Calculated properties

| Formula | Space group | Case | Theory | Remark | Result |
|---|---|---|---|---|---|
| TaCl$_{2}$Br$_{2}$ + Br⁻ channel of DEA to gaseous TaCl$_{2}$Br$_{3}$ | - | - | CCSD(T)//ωB97X-D3(BJ) | not checked against measurements | thermochemical threshold E$_{th}$(0 K) -0.41 eV |
| single titanium atom on the (110) face of aluminum | - | - | r²SCAN+rVV10 | this method missed its lab check on metal adatoms; one such structure, met by chance | atomic adsorption energy with respect to the isolated atom, once incorporated into or reconstructing the surface -5.246 eV |
| amorphous GaZnO_x (Ga/Zn = 1/2) | - | O atom (neighbours Zn at 1.89 Å (which has 4 O), Zn at 1.92 Å (4 O), Zn at 2.00 Å (4 O), Zn at 2.13 Å (3 O); 3.31 Å from the defect) at an O vacancy (charge 0; the missing O was bonded to 1 Ga and 2 Zn; nearest metals Zn at 1.6 Å, Zn at 1.6 Å, Ga at 1.6 Å, Zn at 3.3 Å and Zn at 3.4 Å), 1 eV broadening, energy scale calibrated to ZnO's measured peak | LAK with a full core hole on r²SCAN geometries | not checked against measurements; a learned potential made the glass | oxygen K-edge photoabsorption cross section at peak 1 of 3 0.85 Mb; O K-edge absorption cross section at the 2nd of 3 peaks 0.61 Mb; maximum cross-section of the 3rd of 3 peaks in the O K-edge absorption spectrum 0.42 Mb |
| m-zirconia | - | Mn-on-Zr substitution, charge -1, spin 2, about C1 symmetry, nucleus: Zr with 7 O at 2.05 to 2.28 Å, 3.13 Å from the atom with the most spin | PBEsol on HSE06 geometries | not checked against measurements | quadrupolar coupling constant of ⁹¹Zr -23.8 MHz |
| aqueous cleavage of the Ge-H bond of GeH3-H by F⁻ with NH4⁺ | - | 3 further explicit waters, etchant at 1 mol/L, its parts already together, direct path with no adduct | DLPNO-CCSD(T)/CBS//B3LYP-D4 plus ωB97M-V/SMD solvation | this method missed its lab check; the change with temperature is unreliable; ωB97M-V's barriers for Ge and SiGe are far above those from measured etch rates | log10 of the reaction rate per bond in 1/s from the Eyring equation at 80 °C with the preassociated etchant complex at 1 M -12.4 |
| amorphous InGaZnO_x (In/Ga/Zn molar ratio 10/1/1) | - | O atom (bonded to 2 In, 1 Ga and 1 Zn; 2.70 Å from the defect) at interstitial H (charge -1; as H on metal; nearest metals Ga at 1.6 Å, In at 2.9 Å, In at 3.1 Å, Zn at 3.2 Å and In at 3.3 Å) | LAK on r²SCAN geometries | such values missed their lab check; a learned potential made the glass; the structure isn't a minimum in HSE06; usually not the lowest form at this charge | C_Q(¹⁷O) -1.70 MHz |
| surface reaction MoO$_{2}$F$_{2}$_ads → MoO$_{2}$F_ads + F_ads on Mo(110) with 10.7 × 10¹⁴ cm⁻² of preadsorbed O | - | 1.12 nm² cell | harmonic transition-state theory on optB88-vdW//rev-vdW-DF2 | the same calculation in rev-vdW-DF2 missed its lab check on clean surfaces' barriers; the layer rearranges into a higher form than its reference, and a lower one may exist; the layer has a lower arrangement that the search missed | log10 k$_{fwd}$ (s⁻¹) at 200 °C 10.1; log10 k$_{fwd}$ (s⁻¹) at 300 °C 10.5; log10 k$_{fwd}$ (s⁻¹) at 400 °C 10.8 |
| amorphous InGaZnO4 of low density (5.53 g/cm³) | - | In atom (with a share of the trapped electrons; neighbours O at 2.22, 2.23 and 2.26 Å; H at 1.82 Å; nearest metal In at 2.84 Å; 1.82 Å from the defect) at an O vacancy with one H 2.5 Å away (charge -1; as H on metal; the missing O was bonded to 4 In; the metals nearest to the vacant site are In at 1.9 Å, In at 2.0 Å, In at 2.5 Å, In at 2.7 Å and Ga at 3.6 Å) | LAK ΔSCF on r²SCAN geometries | not checked against measurements; a learned potential made the glass; metals trap two of the electrons, and in HSE06 such forms are almost never as stable as charge +1; includes a lasting rearrangement of the glass; without the cell's charged background, about 0.2 eV higher per unit of positive charge | ΔE$_{B}$(In 3d) with respect to the pristine-film In average -0.27 eV |
| amorphous Ga2O3 | - | Ga atom (bonded to 6 O at 1.93 to 2.08 Å), defect-free, quenched sample 8 | r²SCAN with semicore states | such values missed their lab check; a learned potential made the glass | gallium-71 quadrupolar coupling C_Q 7.3 MHz |
| wurtzite GaN | P63mc | Ge on Ga's site next to a vacancy of N, net spin 1 μB at charge +1 and 0 μB at charge 0 | HISS | such values missed their lab check | free-to-bound emission linewidth at 0 K (hole capture in charge state 0) 0.40 eV |
| gaseous ZrFCl | - | name: chlorofluorozirconium | r²SCAN-D4//ωB97X-D3(BJ) | not checked against measurements; this method's vertical and adiabatic electronic energies are in an impossible order, so at least one is poor | vertical electron affinity EA_v 1.06 eV |
| Hf(HCl)CpNCl adsorbed on Hf/N-terminated HfN(100) | - | - | optB88-vdW//rev-vdW-DF2 | the same calculation in rev-vdW-DF2 missed its lab check; some starts fell apart, so it may be short-lived | E$_{f}$ [Hf(s)/CH$_{4}$(g)/HCl(g)/NH$_{3}$(g)/H$_{2}$(g) references] 0.43 eV |
| Co(EtCp)2 adsorbed on Si-terminated CoSi2(111) precovered with 4.7 I per nm² | - | 1.49 nm² cell | optB88-vdW//rev-vdW-DF2 | the same calculation in rev-vdW-DF2 missed its lab check on clean surfaces; includes a transfer of charge that depends on the cell, and is probably overstated | ΔE$_{ads}$ (negative for stable adsorption) -1.84 eV; ΔΔE_ads vs. clean surface (positive = weaker binding) 0.10 eV |
| copper | Fm$\bar{3}$m | atomic silicon adsorbed on the (111) surface, unreconstructed, with the B step (close-packed, with a triangular microfacet), on the vicinal (332) surface with terraces 11.7 Å wide, one Si per 7.6 Å of step | DFT (PBEsol) | the same calculation in r2SCAN+rVV10 missed its lab check | step binding energy (most stable step site vs. most stable terrace site, positive if the step is favored) 0.91 eV; change in step formation energy per unit length when Si moves from a terrace site to a step site -121 meV/Å; log10 enrichment factor of the preferred step site over the preferred terrace site from dilute-limit Boltzmann statistics at 25 °C 15.5; log10 enrichment factor of the preferred step site over the preferred terrace site from dilute-limit Boltzmann statistics at 200 °C 9.7; log10 enrichment factor of the preferred step site over the preferred terrace site from dilute-limit Boltzmann statistics at 400 °C 6.8 |
| polar orthorhombic (Pca21) Hf$_{0.25}$Zr$_{0.75}$O$_{2}$ with Ca on 6.25% of the cation sites and compensating vacancies on 3.12% of the O sites | - | stress-free, one quasi-random Zr23Hf7Ca2O62 cell | r²SCAN+rVV10 | - | CN_eff(O) 3.3; average first-shell bond length of O 2.140 angstrom |
| amorphous fluorinated silicon oxide (SiOF) with 7 at.% fluorine (simulation cell Si$_{36}$F$_{8}$O$_{68}$) | - | reaction Si-O + HBr → Si-Br + H-O of one molecule with one Si-O bond, at one 1.62 Å bond picked for a low transition state, with the attacked Si bonded to 1 F and 3 O, and the leaving O to 2 Si at an angle of 122° to the bond | PBE0-D3(BJ) on r²SCAN+rVV10 geometries | not checked against measurements; the glass is a bond-switching model | energy of the pre-reaction complex relative to the gas-phase molecule and the bare glass 0.04 eV |
| zeta-niobium pentoxide | - | Ag-on-Nb substitution | r²SCAN with HSE06 band edges | - | zero-phonon transition energy for hole capture by the q = -3 defect 2.09 eV; structural relaxation energy after a defect of charge -3 captures a hole 0.67 eV; mean phonon energy E$_{ph}$ for capture of a hole by the -3 charge state 69 meV; Huang–Rhys factor (lower bound) for hole capture in the -3 charge state 9.7; classical nonradiative hole-trapping barrier (defect charge -3 before capture) 0.75 eV; free-to-bound emission linewidth at 300 K (hole capture in charge state -3) 0.54 eV |
| one CO molecule on free-standing trigonal-prismatic (1H) monolayer MoS$_{2}$ with a single-ring pore of three Mo and three S columns | - | chemisorbed | RPBE-D3(0) on r²SCAN+rVV10 geometries | one such state, which may not be the lowest | total spin magnetic moment 2 μB |
| Rh(acac)(CO)$_{2}$ adsorbed on H-precovered Rh(211) (11.2 H/nm²) | - | 1.78 nm² cell, acac: acetylacetonate | optB88-vdW//rev-vdW-DF2 | the same calculation in rev-vdW-DF2 missed its lab check on clean surfaces; an adsorbed state may be short-lived | ΔΔE_ads vs. clean surface (positive = weaker binding) 1.22 eV |
| monolayer GaSe-type InS on a polar monolayer of α-In2Se3-type In2S3 | - | 1×1 on 1×1 cells, the polar layer strained to fit, as the polar layer's dipole switches from away from GaSe-type InS to toward it | HSE06-D3(BJ) on r²SCAN+rVV10 geometries | not checked against measurements | change in total energy per unit area 0.74 meV/Å^2; change in electrostatic potential difference (top vacuum minus bottom vacuum) 3.359 V |
| TiN(001)–amorphous SiO$_{2}$–TiN(001) junction with O added at an areal density of 1.7 nm⁻² | - | N atom (bonded to 5 Ti at 2.04 to 2.22 Å; 3.7 Å from the defect's centre; in the electrode's outer plane) at La on Si's site (2.9 Å into the amorphous SiO2 from the electrode's outer plane) in a stack | PBEsol ΔSCF on r²SCAN geometries | atoms' shifts narrowly missed their lab check; one small model of the interface; atoms move off their sites | N 1s BE (vs. E$_{F}$, calibrated to one measured line) 396.88 eV; ΔE$_{B}$(N 1s) relative to the electrode-interior average without the defect -0.56 eV; ΔE$_{init}$(N 1s) relative to the mean binding energy inside the electrode of the defect-free cell -0.46 eV; N 1s CLS, final-state part (ref. electrode interior mean, no defect) -0.10 eV |
| 2×1-reconstructed Si$_{0.5}$Ge$_{0.5}$(100) with one H on each dimer atom, modified by adding O at 13.1 per nm² | - | recoil ejection of SiO2(OH)2 from the surface, kick along the outward normal to the group SiO2(OH)2 as a whole with ligands that it shared with its neighbours, which has 1 O-Ge and 1 O-Si bonds to the surface and whose Si lies 1.80 Å below the highest atom, 1.22 nm² cell at 0 K, one trajectory after a recoil of 12.43 eV, the departing fragment being the kicked atoms with any ligands that hung on them, less any that have broken away | r²SCAN molecular dynamics | may be off, as the trajectory didn't conserve energy well | drag-back force on the escaping fragment at 184.32 fs 0.11 eV/Å |
| post-reactive complex for TaBr$_{5}$ + Si$_{2}$Cl$_{6}$ → Ta(SiCl$_{3}$)Br$_{4}$ + SiBrCl$_{3}$ (silylation, gas phase) | - | singlet | ωB97X-D3(BJ) | - | Ta-Br internuclear distance for the bond broken in going from reactants to products 4.32 angstrom; Mayer bond order (MBO) of the Ta–Br bond cleaved during the reaction 0.03; length of the Si-Si bond cleaved in the reaction 4.33 angstrom; Mayer index for the Si–Si bond that undergoes scission 0.00; r_Ta–Si (bond formed during the reaction) 2.57 angstrom; Ta–Si Mayer BO (bond made in the reaction) 0.87 |
| HfZrO4 | Pc | interstitial N, net spin 1 μB at charge -2 and 0 μB at charge -3 | r2SCAN meta-GGA | one charge is never the lowest (negative U); the same atoms are lower as another defect; this method missed its lab check | charge-state transition level (2-/3-) referenced to the VBM 2.06 eV; charge-state transition level (2-/3-) under the CBM 2.40 eV |